Calculated properties

Task: estimate the RPBE//rev-vdW-DF2 result for the dissociation of adsorbed Si2H6 into adsorbed SiH3SiH2 and H on the Cl-covered, Si-terminated TaSi2(10-12) surface (9.2 Cl nm⁻²) (cell cross-section 1.53 nm^2) (remark: the surface itself rearranges; the layer rearranges into a higher form than its reference, and a lower one may exist; the layer has a lower arrangement that the search missed; counts from the reactant's rearranged layer; the top may be too high, as its layer is in a higher form than the reactant's; may include a further rebuilding of the surface; the layer is metastable; no saddle was found on the path).
Answer: maximum energy along the proposed path relative to the separately adsorbed products 1.02 eV

Task: estimate the HISS result for a Ge dangling bond (backed by two Ge and one Si) with added OH near the interface of SiO2 on relaxed Si0.25Ge0.75(001) (0.5 angstroms inside the Si0.25Ge0.75 from interface 2) (remark: one site in one model; shallow levels aren't counted; a lower structure may be missing).
Answer: charge state stable throughout the band gap of Si0.25Ge0.75 0.00 e